Computed values

compound; symmetry; system; theory; remark; conduction-band effective mass [m_e]
GaLiO2; P4_12_12, No. 92; lattice fixed to that of LiAlO2; DFT (LDA); -; 0.41
NaCl-type RbBr; -; at a pressure of 2 GPa; revTPSS; -; 0.37
NaSbTe2; R-3m, No. 166; -; GLLB-SC; -; 0.17
MoSeTe; P-6m2; -; DFT (LDA); doubtful; 0.47
LiNaSiH6; F-43m, No. 216; -; PBEsol+D3(BJ); -; 0.48
Hf2GeSiO8; I-4, No. 82; -; DFT-PBEsol; -; 1.17
ZrSi5C6; P3m1; -; DFT (LDA); -; 0.31
Sc2GaLaO6; R3, No. 146; biaxially strained by -3.6% in the (10-10) plane, cell otherwise fixed; DFT-PBE; doubtful; 2.57
CuAu-ordered AlGaAs2; -; [100] axis strained uniaxially by +3%; r2SCAN+D4; -; 0.16
LaInScAlO6; I-4; -; DFT-PBE; -; 0.49
Hf2PbBaO6; Amm2, No. 38; -; DFT-PBEsol; -; 0.93
AlGaIn2As4; Pmm2, No. 25; (100) in-plane biaxial strain of -2.4%; DFT-PBEsol; doubtful: the gap is so narrow that the bands may be inverted; 0.03
WMo3S3Se5; P3m1; +0.8% biaxial strain in the (0001) plane; PBE+D3(BJ); -; 0.68
AlGa4N5; I-4m2, No. 119; (100) in-plane biaxial strain of +1.5%; MS2; -; 0.16
Cd3MgS4; R3m, No. 160; [0001] axis strained uniaxially by +2.4%; DFT-PBEsol; doubtful: the differences between the cells may be largely numerical noise or rounding; 0.15
Mo4WS10; Cm, No. 8; (100) in-plane biaxial strain of +2%; PBE+D3(BJ); doubtful; 0.68